[HSE06 on r2SCAN geometries] melt-quenched amorphous InGaZnO4 (quench rate 270 K/ps), In atom (bonded to 6 O; 3.59 Å from the defect) at an O vacancy holding two H (charge 0; as two H on metals; the missing O was bonded to 2 In, 1 Ga and 1 Zn; nearest metals Ga at 1.8 Å, In at 2.2 Å, In at 2.3 Å, Zn at 2.3 Å and In at 3.6 Å) (remark: such values missed their lab check, which had only other elements; a learned potential made the glass): ¹¹⁵In nuclear quadrupole coupling constant (C_Q) = 96 MHz